Simulation summary

HfZrO3Te, sheet, +2% uniaxial strain along a shortest lattice vector, other dimensions held by HSE06@PBE (remark: doubtful) -> IP 5.03 eV
AsSbSTe2 (R3m) by r2SCAN -> calculated band gap Eg 0.38 eV
Ti2HgC2 (P4mm) by LDA -> N(E) within ~0.2 eV of EF 0.326 states/eV per atom
ordered Ga0.5Al0.5P (P3m1), uniaxially strained by +1.5% along [11-20] by MS2 -> average volume per atom 20.8 Å³/atom
LiPt2CuO6 (R32) by PBE (remark: doubtful) -> N(E) within ~0.2 eV of EF 0.625 states/eV per atom, highest spin magnetic moment among all atomic sites 0.429 μ_B
Sr2HfZrN4 (C2/m), uniaxially strained by +1.5% along [100] by PET-OMat-S (machine-learned potential) -> E(ε) − E(0) 2.876 meV/atom, σ (uniaxial, tension positive) 4.213 GPa
HgInGaTe4 (I-4), biaxially strained by +2.25% in the (001) plane, cell otherwise fixed by LDA -> effective mass of electrons 0.06 m_e
Ta2Nb2VN5 (C2/m) by PET-OMAD-S (machine-learned potential) -> compression modulus 302 GPa
ordered Mg0.5Zn0.5Te (P3m1), biaxially strained by +2.4% in the (0001) plane, cell otherwise fixed by PBEsol -> effective mass of electrons 0.11 m_e
ordered Sn0.75Ge0.25O2 (Immm) by optB88-vdW -> calculated Eg^dir 0.725 eV
ordered Ta0.5Nb0.5Co3 (P4/mmm), uniaxially strained by +1% along [100] by PBE -> N(E) within ~0.2 eV of EF 0.927 states/eV per atom
WSe3 (Pbca) by r²SCAN+rVV10 (remark: doubtful: it relaxed to a cell whose proportions differ from the given one's by over 8%) -> average volume per atom 28.9 Å³/atom